W (wolfram) (space group Im-3m, #229), free-standing (111) nanofilm (thickness 0.73 nm), 8 atomic layers by RPBE on rescaled r2SCAN geometries (remark: this method missed its lab check on elements' work functions) => electron work function 4.13 eV
CsCl-type AuMg by PBEsol + Boltzmann transport (remark: the same calculation in r2SCAN missed its lab check) => phonon-limited electrical resistivity at 295 K 5.58 uOhm cm, phonon-limited electrical resistivity at 373 K 7.10 uOhm cm, phonon-limited electrical resistivity at 673 K 12.9 uOhm cm
fluorinated bixbyite In2O3(111), with 10.1 F per nm², band of the In-F stretch of F bonded to In (one mode per cell), 1.8 nm² cell by r2SCAN+rVV10 (remark: such values missed their lab check in r2SCAN+rVV10; one of several forms of this termination; noisy force constants) => harmonic frequency ω 564 cm^-1
O interstitial at the (211) twin boundary of C11b-type MoSi2, one solute atom per 0.85 nm² by RPBE (remark: not checked against measurements) => energy of the solute at its most stable segregation site minus that at an interstitial site in bulk MoSi2 -1.89 eV
CO2 adsorbed on α-cristobalite SiO2(101) with 2.4 –OSi(CH3)3 and 2.4 –OH per nm², coverage 0.61 per nm², intact by r2SCAN+rVV10 (remark: one of several forms of this termination; at best metastable, as a reacted form is lower in r2SCAN+rVV10) => sum of the net atomic Bader charges over the adsorbate -0.02 e, vacuum energy level shift on adsorption 0.02 eV
diamond (carbon), hydrogen interstitial, net spin 1 μB at charge 0 and 0 μB at charge -1 by HSE06 hybrid DFT (remark: such energies were too low in their lab check) => vertical photoluminescence energy for electron capture at charge 0 1.25 eV, vertical absorption energy for exciting an electron from the defect at charge -1 to the conduction band 1.48 eV, vertical photoluminescence energy for hole capture at charge -1 3.82 eV, optical ionization energy (vertical) for hole detrapping from charge 0 4.05 eV
gas-phase dissociative ionization e⁻ + YMe3 → YMe2 + CH3⁺ + 2 e⁻ by CCSD(T)//ωB97X-D3(BJ) (remark: not checked against measurements) => Eth (thermochemical, 0 K) 12.63 eV
EtCOOH adsorbed on bare Mo(110), coverage 0.89 per nm², intact by vdW-DF2 (remark: the same calculation in r2SCAN+rVV10 missed its lab check) => energy of adsorption, negative when adsorption is favorable -1.22 eV
F adatom on a bare Re(0001) slab, coverage 0.95 per nm² by rev-vdW-DF2 => shortest bond from adsorbate F to surface Re 2.23 Å
polar orthorhombic (Pca21) ZrO2 with Ti on 6.25% of the cation sites, (001) film at 0% biaxial strain, one quasi-random Zr30Ti2O64 cell, single domain, axis 1 the long one and 3 along the polarization as counted from fluorite by DFT (PBEsol) (remark: not checked against measurements) => C11 313 GPa, C22 358 GPa, C33 352 GPa, C23 111 GPa, C13 84 GPa, C12 115 GPa
unsupported (100) nanosheet of 4 cation layers taken from cubic rock-salt MgO (Fm-3m), bare by LDA on r2SCAN+rVV10 geometries (remark: not checked against measurements) => surface formation energy (mean of both faces) 1.2 J m⁻², energy relative to the bulk rock salt (Fm-3m) phase 327.2 meV per cation, magnitude of the vacuum potential step across the slab 0.00 eV
the second intermediate in the aqueous cleavage of the Si-O bond of Si(OSi(OH)3)(OH)2-OSi(OH)3 (a cluster model of SiO2) by HF2⁻, 3 further explicit waters, etchant at 1 mol/L, associative path; at this point: adduct by B3LYP-D4/C-PCM => length of the Si–O bond to the leaving group 1.919 Å, Si–F distance to the incoming group 1.694 Å, bond angle between the newly attached and departing groups 177 degrees